First-principles data

Task: estimate the HSE06@PBE result for Rb12IClBr10 in C2/m.
Answer: theoretical VBM–CBM gap 4.8 eV

Task: estimate the HSE result for LaYAl2O6 in R32.
Answer: theoretical VBM–CBM gap 6.2 eV

Task: estimate the HSE06@PBE result for GaInSSe in P-6m2 (-1% biaxial strain parallel to (0001)).
Answer: theoretical VBM–CBM gap 1.5 eV

Q: What does r2SCAN+rVV10 give for Ge3Mo5 in I4/mcm?
A: The theoretical VBM–CBM gap is 0.0 eV.
Experimentally, it has a band gap of 0 eV (metallic, no gap).